{"compound": "low-density amorphous structure of InGaZnO₄ at 5.53 grams per cubic centimetre", "system": "Ga atom (bonded to 4 O; 3.99 Å from the defect) at interstitial H (charge -1; as a hydroxyl; nearest metals Zn at 2.4 Å, Ga at 2.5 Å, In at 2.5 Å, In at 2.8 Å and Ga at 3.2 Å)", "method": "LAK on r2SCAN geometries", "remark": "such values missed their lab check; a learned potential made the glass; metals trap two of the electrons, and in HSE06 such forms are almost never as stable as charge +1; includes a lasting rearrangement of the glass", "⁷¹Ga C_Q [MHz]": -22.9}